Computed values

1. diamond cubic Si (space group Fd-3m), Au on Si's site next to interstitial Fe, charge 0, spin 3/2, about Cs symmetry: r2SCAN on HSE06 geometries net spin on all the Au atoms 0.00 electrons, net spin on all the Fe atoms 2.58 electrons, net spin on all the Si atoms 0.41 electrons
2. diamond-cubic Ge (space group Fd-3m, No. 227), substitutional gold dopant, lattice parameters fixed at measured values, defect charge 0, total spin 1/2, approximate point group Cs: PBEsol on HSE06 geometries (remark: sensitive to the k-mesh) net spin on all the Au atoms 0.11 electrons, net spin on all the Ge atoms 0.89 electrons
3. 3C-SiC, gold at the silicon position, 3C host, spin-1 defect in charge state -1, symmetry close to C_3v: DD-PBE0 on HSE06 geometries (remark: the ground state is unsure) net spin on all the Au atoms 0.42 electrons, net spin on all the C atoms 1.36 electrons, net spin on all the Si atoms 0.22 electrons
4. MgO (space group Fm-3m), Au on Mg's site, charge 0, spin 1/2, about D4h symmetry: PBEsol on HSE06 geometries net spin on all the Au atoms 0.49 electrons, net spin on all the Mg atoms 0.02 electrons, net spin on all the O atoms 0.49 electrons